Computed values

C18H30Cl2O2P2PtS2 [P-1] was studied in r2SCAN+rVV10, where its E_coh with spin-orbit coupling equals 4.39 eV per atom.